First-principles data

Within r2SCAN+rVV10, the reaction Ge-Se + H2S → Ge-SH + H-Se of one molecule with one Ge-Se bond in GeSe$_{2}$ in the amorphous state (reactant state with the molecule at the site, one scissile bond of 2.4 Å picked for a low-energy TS, attacked Ge centre bearing 4 Se, departing Se bearing 2 Ge at 81° to the scissile bond) (remark: a learned potential made the glass) is found to have a d(Ge–Se) between the attacked and leaving atoms of 2.40 Å, a Ge···S separation of the attacked centre and the guest molecule's S of 3.92 Å, a separation of the migrating hydrogen from the molecule-derived sulfur of 1.35 Å and an interatomic distance between the departing Se and the migrating H of 4.12 Å.